pristine surface of amorphous InGaZnO4, surface Zn atom (bonded to 3 O, and to Br of the adsorbate; 1.5 Å below the adsorbate-free surface's top heavy atom; one of 2 alike) beside reacted HBr (split into Br (on Zn) and H (on O)), surface coverage 0.86 nm⁻² by PBEsol ΔSCF on r²SCAN+rVV10 geometries (remark: its lab check passed, but had no case like this; one small patch, and a learned potential made the glass; its calibration, in a metal, may not carry over; other products may be lower) -> Zn 2p3/2 XPS binding energy referred to the vacuum level of the surface before adsorption and calibrated to a single measured peak 1027.34 eV
gas-phase reaction Mo(cyclo[CH2CHCHCHCHCHCH])(CO)2 + HOSiH2OSiH2OH → MoH(cyclo[CH2CHCHCHCHCHCH])(OSiH2OSiH2OH)(CO)2, second reactant: a molecular model of a pair of neighbouring silanols; surface modeled: silica by ωB97M-V//ωB97X-D3(BJ) (remark: not checked against measurements; a proton relay through the neighboring OH wasn't searched, and can be far lower) -> activation enthalpy ΔH‡ at 298 K for the singlet pathway from isolated reactants -11.2 kJ/mol